First-principles data

DFT (r2SCAN) gives TlPrMo2O8 in P4/nnc, no. 126 (remark: 4f levels left out) an E above hull of 0.0 meV per atom, a mass per unit volume of 5.76 g/cc and an energy of formation including the spin-orbit interaction of -2.405 eV/atom. r2SCAN+rVV10 gives Na2PbPaCl8 in P2/m, no. 10 an E above hull of 52 meV per atom, a cohesive energy of the solid of 3.88 eV/atom, a mass per unit volume of 3.68 g/cc and an energy of formation including the spin-orbit interaction of -1.960 eV/atom. DFT (r2SCAN) gives InPuF6 in Fm-3m, no. 225 an E above hull of 97 meV per atom, a cohesive energy of the solid of 4.77 eV/atom and a mass per unit volume of 4.72 g/cc. r2SCAN+rVV10 predicts that C10H10F2N2O4 in P21, no. 4 has an E above hull of 303 meV per atom, a cohesive energy of the solid of 4.85 eV/atom and a mass per unit volume of 1.74 g/cc.